Simulation summary

Within r2SCANh, Mg$_{18}$Zn$_{17}$SnSe$_{18}$S$_{18}$ (P3m1, trigonal) is found to have an enthalpy of formation of -1.2 eV atom⁻¹.

Within DFT-PBEsol, Ti4RuHg (P4/mmm) is found to have an enthalpy of formation of -0.3 eV atom⁻¹.

Within DFT-r2SCAN, Ba$_{3}$AlO$_{5}$ (I4/mcm, tetragonal) is found to have an enthalpy of formation of -2.8 eV atom⁻¹.

BaGd$_{2}$NiO$_{5}$ (Immm, orthorhombic) was studied in r2SCAN+U, where its enthalpy of formation equals -3.1 eV atom⁻¹.

Within r2SCAN+rVV10, ScAsO$_{3}$ (R3m, rhombohedral) is found to have an enthalpy of formation of -2.6 eV atom⁻¹.

Within DFT-r2SCAN, B2 MgAu is found to have an enthalpy of formation of -0.6 eV atom⁻¹.

Within DFT-HSE06, Sr$_{3}$Nb$_{2}$O$_{8}$ (R-3m, rhombohedral) is found to have an enthalpy of formation of -3.0 eV atom⁻¹.

rutile TaO2 (P42/mnm) was studied in DFT-r2SCAN, where its enthalpy of formation equals -2.8 eV atom⁻¹.

RbCaSb (P4/nmm) was studied in DFT-r2SCAN, where its enthalpy of formation equals -1.0 eV atom⁻¹.

Within r2SCAN+rVV10, La$_{2}$Te (R-3m, rhombohedral) is found to have an enthalpy of formation of -1.1 eV atom⁻¹.

Li$_{5}$SbO$_{5}$ (C2/m, monoclinic) was studied in DFT-HSE06, where its enthalpy of formation equals -1.9 eV atom⁻¹.

Nd$_{4}$O$_{4}$Se$_{3}$ (Amm2, orthorhombic) was studied in r2SCAN+rVV10, where its enthalpy of formation equals -3.1 eV atom⁻¹.

stannite-type Cu$_{2}$HgSiTe$_{4}$ was studied in DFT-PBEsol, where its enthalpy of formation equals -0.1 eV atom⁻¹.

Within r2SCAN+rVV10, CsAuSnS$_{3}$ (C2/m, monoclinic) is found to have an enthalpy of formation of -0.7 eV atom⁻¹.

Within r2SCAN+rVV10, cubic dinitrogen tetroxide (Im-3, cubic) is found to have an enthalpy of formation of -0.2 eV atom⁻¹.

Si$_{4}$TeS$_{3}$ (P-1, triclinic) was studied in r2SCAN+D4, where its enthalpy of formation equals 0.0 eV atom⁻¹.